formula	system	theory	remark	result
amorphous InGaZnO_x (In/Ga/Zn molar ratio 1/2/1)	O atom (bonded to 2 In, 1 Ga and 1 Zn; 3.87 Å from the defect) at interstitial H (charge -1; as H on metal; nearest metals Ga at 1.6 Å, Zn at 2.1 Å, In at 2.8 Å, Zn at 3.0 Å and Zn at 3.2 Å)	HSE06 on r2SCAN geometries	such values missed their lab check; a learned potential made the glass; usually not the lowest form at this charge	¹⁷O NMR quadrupolar coupling parameter C_Q 0.84 MHz
amorphous InGaZnO_x (In/Ga/Zn molar ratio 3/1/1)	O atom (neighbours Zn at 1.89 Å (which has 4 O), In at 2.19 Å (6 O), In at 2.21 Å (5 O), In at 2.27 Å (5 O); 3.0 Å from the defect) at an O vacancy (charge 0; the missing O was bonded to 3 In and 1 Zn; nearest metals In at 2.0 Å, In at 2.1 Å, Zn at 2.5 Å, In at 2.7 Å and Zn at 2.9 Å)	LAK on r2SCAN geometries	such values missed their lab check; a learned potential made the glass; it may ionize in a larger cell; the sign means little, as η is near 1	¹⁷O NMR quadrupolar coupling parameter C_Q 1.75 MHz; EFG asymmetry parameter η 0.82
amorphous In-Ga-Zn oxide (In:Ga:Zn = 1:4:1)	O atom (bonded to 2 Ga and 1 Zn at 1.83 to 1.97 Å), defect-free, quenched sample 4	r2SCAN with semicore states	such values missed their lab check; a learned potential made the glass	¹⁷O NMR quadrupolar coupling parameter C_Q 3.76 MHz
amorphous Ga-Zn oxide (Ga:Zn = 1:1)	O atom (neighbours Ga at 1.84 Å (which has 4 O), Ga at 1.93 Å (5 O), Zn at 2.02 Å (4 O); 2.47 Å from the defect) at an O vacancy with one H 2.4 Å away (charge -1; as H on metal; the missing O was bonded to 1 Ga and 2 Zn; the metals nearest to the vacant site are Ga at 1.4 Å, Zn at 1.6 Å, Zn at 1.7 Å, Ga at 3.3 Å and Ga at 3.4 Å)	LAK on r2SCAN geometries	such values missed their lab check; a learned potential made the glass; metals trap two of the electrons	¹⁷O NMR quadrupolar coupling parameter C_Q -4.52 MHz; EFG asymmetry parameter η 0.63